First-principles data

crystal, symmetry, case, method, remark, result
nickel disilicide (NiSi₂), No. 225, "Al randomly substituted for Si, 12.1 per 100 lattice sites, or 18% of the Si sites", LDA on PBEsol geometries, -, Fermi-level DOS per atom 0.20 states/(eV atom)
4H-silicon carbide, No. 186, "Al substituting for Si next to a Si antisite on the C site, 4H polytype, charge 0, spin 1/2, on the quasi-cubic site of C and the quasi-cubic site of Si, about C3v symmetry, nucleus: C with 3 Si at 1.85 to 1.87 Å and 1 Al at 1.93 Å, 3.14 Å from the atom with the most spin, mean of 3 alike", PBEsol on HSE06 geometries, -, ¹³C Fermi contact term a 17.4 MHz; ¹³C anisotropic hyperfine parameter b (A∥ = a + 2b) 5.83 MHz; integrated spin magnetization in the atom's Voronoi volume 0.060 electrons
unpassivated (001) face of β-Mo₂N, -, "ordered monolayer of the thiol C4H10S (R-SH → RS* + ½ H2, R = butyl), 5.54 molecules per nm², 1 per cell", optB88-vdW on rev-vdW-DF2 geometries, "not checked against measurements; r2SCAN+rVV10's magnetism here may be an artefact; the uncoated surface has a lower, rebuilt form", energy change per molecule on reaction of the gas with the uncoated surface (negative if energy is released) -2.36 eV
cubic indium(III) oxide, -, "Os substituting for In, on the In site with 6 O neighbours at a mean 2.18 Å, net spin 3 μB at charge +2 and 2 μB at charge +1", DD-r2SCAN, such values missed their lab check, "vertical transition energy for radiative electron capture, initial charge state +2 0.15 eV; vertical absorption energy for exciting an electron from the defect at charge +1 to the conduction band 1.74 eV"
"α-In₂Se₃-type AlInSeTe₂ monolayer, atomic planes Te/Al/Se/In/Te from bottom to top", -, "the polar form is the one with its fourfold metal below, lowest form kept from a search in a 1×1 cell, on the polar form's lattice, space group P3m1", r2SCAN+rVV10, "not checked against measurements; only roughly relaxed, and may have returned to the polar or another known form", energy measured from that of the polar configuration 10.00 meV per 5-atom cell; magnitude of the electrostatic potential drop across it 1.13 V; geometric thickness (between the outermost planes of atomic centers) 6.70 Å
purple plague (AuAl₂), No. 225, "V_Al–Ar complex, Ar next to 4 Au and 6 Al", r2SCAN+rVV10 on rescaled r2SCAN geometries, not checked against measurements, "E_b of interstitial Ar to the vacancy (no ZPE, E_b > 0 for attraction) 2.88 eV; Ar–vacancy binding energy (relative to interstitial Ar, positive for attraction, with r2SCAN ZPE correction) 2.89 eV"
clean MgO(100) surface, -, "ordered monolayer of the sulfonic acid C12H26O3S (R-SO3H → RSO3* + H*, R = dodecyl, H* on a surface anion), 4.55 molecules per nm², 2 per cell", BEEF-vdW on rev-vdW-DF2 geometries, not checked against measurements, energy change per molecule on reaction of the gas with the uncoated surface (negative if energy is released) -2.35 eV
rhombohedral YOF, R-3m, Ag on Y's site, r²SCAN, this charge state isn't settled, "nearest-neighbour Ag–O distance, charge state +3 1.97 Å; magnitude of the Ag displacement from its lattice site for defect charge +3 0.85 Å; nearest-neighbour Ag–O distance, charge state 0 1.96 Å; magnitude of the Ag displacement from its lattice site for defect charge 0 0.87 Å"